Formula, Space group, Functional, Result
Mg2ZnSi, Amm2, r2SCAN, unscreened free-carrier plasma energy ħω_p 5.79 eV; lowest bare plasma energy over all polarisations 4.89 eV; lowest plasmon energy 13.48 eV; solar energy absorption of an opaque layer 43 %; visible light transmittance of a 10 nm film 17 %; spectral width of the indefinite-permittivity range 0.00 eV
Ag5Sn2, C2/c, r2SCAN, minimum Ag–Ag interatomic distance 2.90 Å; first-neighbor distance r(Ag–Sn) 2.90 Å
Cr2IrB2, Cmcm, r2SCAN, calculated band-gap energy 0.00 eV
hafnium niobium cobalt silicide (HfNbCoSi2), #12, r2SCAN, average volume per atom 14.8 Å³ per atom
Mg-Ni-Al compound Mg2Ni3Al9, #15, r2SCAN, electronic DOS at the Fermi energy 0.21 per eV per atom
scandium titanium aluminum nitride (ScTi2AlN), #123, r2SCAN, electronic DOS at the Fermi energy 0.77 per eV per atom
Nd-Pt-Sn compound NdPtSn, #62, r2SCAN, reflectivity for light of wavelength 450 nm 41 %; reflectivity for light of wavelength 550 nm 41 %; reflectivity for light of wavelength 633 nm 47 %; reflectivity for light of wavelength 650 nm 49 %
strontium silver fluoride (Sr2AgF8), #71, r2SCAN, calculated band-gap energy 1.27 eV